Simulation summary

compound	system	method	remark	initial-state oxygen 1s core-electron binding energy minus its mean value in the film without defects [eV]	initial-state O 1s core-level binding energy shift relative to the same atom in the defect-free structure [eV]
reduced-density amorphous InGaZnO4 (ρ = 4.75 g cm⁻³)	O atom (bonded to 1 In, 1 Ga and 1 Zn; 2.68 Å from the defect) at an O vacancy (charge +2; the missing O was bonded to 1 In and 2 Ga; nearest metals In at 2.0 Å, Ga at 2.7 Å, Ga at 3.0 Å, Ga at 3.2 Å and Ga at 3.7 Å)	r2SCAN	not checked against measurements; a learned potential made the glass; includes a lasting rearrangement of the glass; without the cell's charged background, about 0.2 eV higher per unit of positive charge; with the core hole its sign may differ	-0.30	-0.06